Calculated properties

Formula & Symmetry & Case & Theory & Remark & Result \\
\hline
MnI2 & - & sheet, +2% uniaxial strain along a shortest lattice vector & hybrid DFT (HSE06) & - & ionization potential (IP) 6.46 eV \\
α-ferrous sulphate & Cmcm, no. 63 & no spin & hybrid DFT (HSE06) & doubtful: it includes the strain energy of another functional's geometry & energy relative to the ferromagnetically initialized state 2067 meV per Fe atom \\
MgCd$_3$Se$_3$Te & P3m1, no. 156 & - & DFT (PBEsol) & without LO-TO splitting & highest phonon wavenumber at q = 0 (without LO–TO splitting) 303 1/cm \\
HfZrSi2O8 & I-4 & -2% uniaxial strain along [001] & DFT (PBE) & - & average electron effective mass 9.00 m₀ \\
Hf$_3$S$_4$Se$_2$ & - & ultrathin sheet, +1% uniaxial strain in its plane, at right angles to a shortest lattice vector & DFT-LDA & doubtful & average electron effective mass 0.41 m₀ \\
alpha-tungsten silicide & - & -2% uniaxial strain along [001] & LDA (VWN) & - & mean density of states in a window of roughly ±0.2 eV centred on E$_F$ 0.079 states/eV per atom \\
AgAuPt$_2$ & C2/m, no. 12 & +3.38% shear strain between [100] and [010] & PET-OMat-S (machine-learned potential) & - & E$_{strained}$ − E$_{unstrained}$ 1.337 meV atom⁻¹; τ 0.790 GPa \\
ZrPtS4 & - & sheet, -0.8% uniaxial strain along a shortest lattice vector & revPBE & - & calculated minimum vertical band gap 1.082 eV \\
Nb$_5$CN$_4$ & R$\bar{3}$m, no. 166 & at 10 GPa & DFT-LDA & - & mean density of states in a window of roughly ±0.2 eV centred on E$_F$ 0.411 states/eV per atom \\
ReMoS$_2$Se$_2$ & P$\bar{6}$m2, no. 187 & - & PBE+D3(BJ) & - & formation enthalpy -0.56 eV per atom \\
TiSi$_2$O$_6$ & C2, no. 5 & +0.75% biaxial strain in the (001) plane & DFT (PBE) & without LO-TO splitting & highest phonon wavenumber at q = 0 (without LO–TO splitting) 1089 1/cm \\
rock-salt GaP & Fm-3m & - & DFT (r2SCAN) & - & mean density of states in a window of roughly ±0.2 eV centred on E$_F$ 0.513 states/eV per atom; average band velocity magnitude at E$_F$ 8.088 10⁵ m/s \\
LiCuAl2 & Fm-3m & on the lattice of LiPdAl2 & DFT (r2SCAN) & - & calculated band gap 0.00 eV \\
CrWO$_6$ & - & ultrathin sheet, +1% biaxial strain in its plane & PET-MAD-S 1.6 (machine-learned potential) & - & E$_{strained}$ − E$_{unstrained}$ 1.474 meV atom⁻¹; mean in-plane 2D stress (positive = tensile) 1.359 N/m \\
GaS (gallium monosulfide) & - & ultrathin sheet, +3% biaxial strain in its plane & DFT (PBE) & without LO-TO splitting & highest phonon wavenumber at q = 0 (without LO–TO splitting) 330 1/cm \\
Ni$_2$TiCoGe$_4$ & Pm, no. 6 & +1% biaxial strain in the (100) plane & DFT (PBEsol) & - & unit-cell parameter a 5.387 Å; lattice parameter b 3.619 Å; lattice parameter c 5.793 Å; calculated density 7.570 g cm⁻³; nearest-neighbor distance averaged over all atoms 2.381 Å; shortest Co–X distance (X in the first shell) 2.342 Å \\